Calculations on a neutral magnesium vacancy (site 5 of 7) in Mg14HfSn (Amm2, orthorhombic) (supercell of 32 atoms) with PBE yield a mean outward shift of the defect site's first shell of neighbours of -0.027 Å and a largest shift of a host atom of 0.133 Å.